Calculations on triclinic Lu6In2S11O (#1) with MACE-MPA-0 (machine-learned potential) yield a ΔE_mix vs. R-3 Lu3InO6 and R-3 Lu3InS6 of 36.97 meV per atom.